First-principles data

SrLa₂Zn (P4mm) | r2SCAN | E_form -0.1 eV/atom
NaNiIrO₄ (Imma) | r²SCAN+U | E_form -1.2 eV/atom
Dy3Ru4Si12 (Cmce) | r2SCAN | E_form -0.7 eV/atom
Tl₃Ho₂PuS₆ (C2/m) | r²SCAN+rVV10 | E_form -1.7 eV/atom